Calculated properties

Mg5SeTe4 (#119), -3% (001) biaxial strain by DFT-r2SCAN → strain normal to the (001) plane 3.949 %
Sc3ZrCu2 (#123), -1.2% (001) biaxial strain by DFT-r2SCAN → strain normal to the (001) plane 1.089 %
Fr2RhF5 (#123), -3% (001) biaxial strain by DFT-r2SCAN → strain normal to the (001) plane 0.931 %
AgHg2GaS4 (#121), +1% (001) biaxial strain by DFT-HSE06 → strain normal to the (001) plane -1.456 %
BaSrCa2Sb2O (#107), -1.2% (001) biaxial strain by DFT-HSE06 → strain normal to the (001) plane 0.921 %
TaMo4 (#87), +1.2% (001) biaxial strain by DFT-r2SCAN → strain normal to the (001) plane -0.770 %
Cs2KMoBrF5 (I4mm), +1.5% biaxial strain in the (001) plane by DFT-HSE06 → strain normal to the (001) plane -1.641 %
PbGeTe4 (I422), -0.5% biaxial strain in the (001) plane by DFT-r2SCAN → strain normal to the (001) plane 0.462 %
silver aluminum diselenide (AgAlSe2) (#115), +2.4% (001) biaxial strain by DFT-r2SCAN → strain normal to the (001) plane -2.916 %
LaHg3Al (#107), +1% (001) biaxial strain by DFT-r2SCAN → strain normal to the (001) plane -1.077 %
Fe3GaAl2 (#123), -3.6% (001) biaxial strain by DFT-PBEsol → strain normal to the (001) plane 4.586 %
CoNi2 (#139), -1% (001) biaxial strain by DFT-r2SCAN → strain normal to the (001) plane 1.034 %
Sr2Ir2AlSi (#99), -4.5% (001) biaxial strain by DFT-r2SCAN → strain normal to the (001) plane 11.28 %
GeSi3 (#115), +0.75% (001) biaxial strain by DFT-r2SCAN → strain normal to the (001) plane -0.537 %
Cd4Co (#87), +2.25% (001) biaxial strain by DFT-PBEsol → strain normal to the (001) plane -1.812 %
CaWO4 (I41/a), +1.5% biaxial strain in the (001) plane by DFT-r2SCAN → strain normal to the (001) plane -1.028 %